Simulation summary

HSE06 + spin-orbit coupling predicts that the junction between Hg0.1875Mg0.8125S0.4375Se0.1875Te0.375 and ZnTe, pseudomorphic on ZnTe(001) has an electron barrier from the first layer into the second of 0.759 eV, a hole barrier from the first layer into the second of -0.844 eV, a theoretical first layer's gap of 2.074 eV and a theoretical second layer's gap of 1.989 eV.

a dielectric-dependent hybrid + spin-orbit coupling predicts that the junction between β-Al0.25In0.5Ga1.25O3 and β-Al0.5In0.5GaO3, pseudomorphic on β-Ga2O3(010) has an electron barrier from the first layer into the second of 0.172 eV, a theoretical first layer's gap of 4.582 eV and a theoretical second layer's gap of 4.691 eV.

HSE06 + spin-orbit coupling predicts that Al0.6875Ga0.3125P/AlP on GaP(110) has an electron barrier from the first layer into the second of -0.186 eV, a hole barrier from the first layer into the second of 0.185 eV, a theoretical first layer's gap of 2.195 eV and a theoretical second layer's gap of 2.193 eV.

HSE06 + spin-orbit coupling predicts that the junction between InP and In0.75Ga0.25As0.9375P0.0625, pseudomorphic on InP(001) has an electron barrier from the first layer into the second of -0.387 eV, a hole barrier from the first layer into the second of -0.490 eV, a theoretical first layer's gap of 1.384 eV and a theoretical second layer's gap of 0.508 eV.

HSE06 + spin-orbit coupling predicts that GaAs/GaAs0.8125Sb0.1875 on Al0.875Ga0.125As(001) has an electron barrier from the first layer into the second of -0.009 eV, a hole barrier from the first layer into the second of -0.283 eV, a theoretical first layer's gap of 1.274 eV and a theoretical second layer's gap of 0.982 eV.

HSE06 + spin-orbit coupling gives the junction between Hg0.1875Zn0.8125S0.8125Te0.1875 and Ge, pseudomorphic on Ge(110) (remark: this method failed a lab check: barrier for electrons) an electron barrier from the first layer into the second of 0.161 eV.

HSE06 + spin-orbit coupling gives the junction between In0.625Ga0.375As0.25P0.75 and InAlAs (50% In), pseudomorphic on In0.5Al0.5As(110) an electron barrier from the first layer into the second of 0.308 eV, a hole barrier from the first layer into the second of 0.026 eV, a theoretical first layer's gap of 1.107 eV and a theoretical second layer's gap of 1.440 eV.

HSE06 + spin-orbit coupling predicts that the junction between InAs and In0.625Ga0.375As0.625Sb0.375, pseudomorphic on Al0.9375Ga0.0625Sb(001) has an electron barrier from the first layer into the second of 0.223 eV, a hole barrier from the first layer into the second of -0.259 eV, a theoretical first layer's gap of 0.182 eV and a theoretical second layer's gap of 0.145 eV.